DFT results

DFT (PBE) gives ordered Ti₀.₅Zr₀.₅N (P4/mmm) a formation energy per atom of -1.67 eV per atom.